Task: estimate the PBEsol on HSE06 geometries result for the silicon–vacancy complex (Si_C–V_C) in 4H-silicon carbide (4H polytype, charge +1, spin 1/2, on the quasi-cubic site of C and the quasi-cubic site of C, about C1 symmetry, nucleus: C with 4 Si at 1.84 to 1.91 Å, 1.84 Å from the atom with the most spin).
Answer: isotropic ¹³C hyperfine coupling a 12.6 MHz, axial ¹³C hyperfine coupling b (A∥ = a + 2b) 3.23 MHz and net spin on the atom (in its Voronoi cell) 0.034 electrons

Task: estimate the DD-PBE0 on HSE06 geometries result for the vacancy–vacancy complex (V_C–V_C) in carbon in No. 227 (charge 0, spin 1, about C2 symmetry, nucleus: C with 3 C at 1.49 to 1.51 Å, 2.73 Å from the atom with the most spin, mean of 2 alike) (remark: the ground state is unsure; may be spin-contaminated).
Answer: isotropic ¹³C hyperfine coupling a 90.9 MHz, axial ¹³C hyperfine coupling b (A∥ = a + 2b) 25.3 MHz and net spin on the atom (in its Voronoi cell) 0.485 electrons